Calculated properties

Formula & Space group & Method & Remark & Result \\
\hline
HgInPTe & R3m, no. 160 & PBEsol & without LO-TO splitting & top zone-centre optical mode 290 1/cm \\
Ba$_4$Ta$_2$O$_9$ & P6$_3$/m, no. 176 & PBEsol & without LO-TO splitting & top zone-centre optical mode 789 1/cm \\
YZn$_2$In & Cmcm, no. 63 & PET-OMAD-S (machine-learned potential) & without LO-TO splitting & top zone-centre optical mode 208 1/cm \\
Mo$_3$MnSe$_8$ & R$\bar{3}$m, no. 166 & rev-vdW-DF2 & - & magnetization M 0.1 μB per atom \\